First-principles data

Q: What does HSE12 give for cubic PdSe2 (remark: doubtful: it includes the strain energy of another functional's geometry)?
A: The relative energy (octahedral 1T polymorph taken as zero) is 24.31 meV/atom.